Calculated properties

Formula & Case & Theory & Smallest Zr–O_carboxyl WBI & Zr–O(ligand carboxyl) Wiberg bond order (max.) & Lowest Wiberg bond order from Zr to the ligand's amine N & Highest Wiberg bond order from Zr to the ligand's amine N & Minimum zirconium–hydroxide Wiberg bond index & Largest Wiberg index between zirconium and any coordinated OH⁻ \\
\hline
[Zr(C$_{2}$H$_{4}$NO$_{2}$)$_{2}$(OH)$_{2}$(H$_{2}$O)] in aqueous solution & capped octahedral, singlet, ligand bound by 2 amine N and 2 carboxyl O; ligand, in any protonation state: glycinate & ωB97M-V/SMD//B3LYP-D4 with no outer waters & 0.45 & 0.50 & 0.34 & 0.36 & 0.82 & 0.83 \\